First-principles data

YCoGeSi (Cmcm) was studied in r2SCAN meta-GGA, where its density of states within about 0.2 eV of the Fermi energy equals 0.436 states/eV per atom.
Within HSE06 hybrid DFT, intermetallic FeRuPt4Ni4 (P4mm, tetragonal) is found to have a density of states within about 0.2 eV of the Fermi energy of 0.406 states/eV per atom, an electron spin polarization in an energy window around E_F of -15.95 % and a largest atomic spin magnetic moment of 3.421 Bohr magnetons.